- substitutional Hf on the W site in amorphous WSi2, averaged over sites: PBEsol on r²SCAN geometries (remark: not checked against measurements; a learned potential made the glass; other atoms move most in some hops; sites were chosen for an easy hop of the host's atom) jump barrier into an adjacent tungsten vacancy 0.77 eV
- Zr on W's site in amorphous Ni55W45, mean over sites: r²SCAN (remark: not checked against measurements; a learned potential made the glass; some hops end in hardly any well; only 1 site gave a value; sites were chosen for an easy hop of the host's atom) jump barrier into an adjacent tungsten vacancy 0.38 eV
- substitutional Sn on the W site in amorphous Ru46W28N26, averaged over sites: PBEsol on r²SCAN geometries (remark: not checked against measurements; a learned potential made the glass; only 2 sites gave a value; sites were chosen for an easy hop of the host's atom) jump barrier into an adjacent tungsten vacancy 1.65 eV